First-principles data

ZrSSe, sheet by optB88-vdW => valence band maximum below the vacuum level 6.08 eV
trigonal Mg3As2 by r2SCAN0 => computed electronic band gap 2.47 eV; vs experiment: Mg3As2 (cubic, Ia-3): band gap 2.6 eV